DFT results

formula & symmetry & system & theory & remark & work function φ [eV] \\
\hline
Sc2YN(11-20) surface & #166 & 8.1 Å thick film & HSE06 & - & 3.12 \\
Ca2Ir2Ni & Immm & (100) surface, 8.7 Å film & PBEsol & - & 3.35 \\
CoNb(001) surface & #62 & 5.0 Å thick film & GAM & - & 3.90 \\
Bi2Sb2STe5 & - & neutral Sb-on-Te antisite (site 1 of 5) in a sheet, 20-atom cell & r²SCAN & doubtful & 5.25 \\
Ti4NiGaN2 & P-6m2 & (11-20) surface, 4.4 Å film & r²SCAN & - & 3.56 \\
Mg5TiIr6 & - & (001) film, about 13 Å thick ({110} on the underlying cubic axes) & SOGGA & - & 4.12 \\
AuAsTe & - & (010) film, about 8 Å thick (on the ordered crystal's own axes), with P for the outermost As & PBEsol & - & 4.81 \\
MoV2Ti & - & (110) slab, t ≈ 9 Å, outermost Ti atoms replaced with Ta & HISS & - & 4.97 \\
BiMg8(100) surface & #139 & 4.9 Å thick film & LDA & - & 3.61 \\
silicon diphosphide & - & Se incorporated on the P sublattice (Se_P) (site 2 of 4) in a sheet, 1 in every 32 substituted & PBEsol & doubtful & 4.29 \\
ZnCr4C2P(11-20) surface & #187 & 5.7 Å thick film & LDA & - & 4.37 \\
Sn2Au2CuAg(100) surface & #71 & 6.0 Å thick film & r²SCAN & - & 4.49 \\
Ge2C(100) surface & #119 & 3.5 Å thick film & r²SCAN & - & 4.71 \\
CoMoGe4(110) surface & #26 & 9.5 Å thick film & r²SCAN & - & 4.78 \\
CoMn3 & - & (0001) slab, t ≈ 8 Å, outermost Co atoms replaced with Ir & v2-sregTM & - & 5.26 \\
Sn4CuAuCo2(10-10) surface & #164 & 3.5 Å thick film & r²SCAN & - & 4.59 \\
potassium hexachlorotechnetate & - & (111) slab, t ≈ 11 Å, outermost K atoms replaced with Rb & LDA & - & 5.26 \\
Zn3In & Cmcm & (110) surface, 9.7 Å film & r²SCAN & - & 4.03 \\
Sn3Pd2(0001) surface & #194 & 13.0 Å thick film & HSE06 & - & 3.94 \\
In5Ag(110) surface & #123 & 9.2 Å thick film & rMS-RPBEl & - & 3.86 \\
Nb2AgF12 & - & sheet & LDA & - & 8.63 \\
PtTi6Te2(10-10) surface & #189 & 12.5 Å thick film & HISS & - & 3.91 \\
IrRu(11-20) surface & #187 & 4.1 Å thick film & PBEsol & - & 4.85 \\
Ti3Ta2C5(010) surface & #71 & 6.5 Å thick film & r²SCAN & - & 3.73 \\
Ni3Co4(110) surface & #71 & 4.0 Å thick film & r²SCAN & - & 4.98 \\
SnNi2Zr(11-20) surface & #194 & 10.6 Å thick film & r²SCAN & - & 4.44 \\
Ir2LaSrGe4(010) surface & #38 & 6.6 Å thick film & PBEsol & - & 3.78 \\
MgPt3 & Pm-3m & (111) surface, 4.5 Å film & SCAN+rVV10 & - & 4.98 \\
CaMg2Zn9 & C2/m & (100) surface, 8.5 Å film & BEEF-vdW & - & 4.30 \\
Zn3Cu2Au4(010) surface & #12 & 5.7 Å thick film & r²SCAN & - & 4.60 \\
Ti2TaC3(10-10) surface & #164 & 10.7 Å thick film & r²SCAN & - & 4.13 \\
W6V5Ta & - & (001) slab, film thickness ~13 Å, {110}-oriented with respect to the parent cubic axes, Ti in place of the outermost V & HSE06 & - & 4.94 \\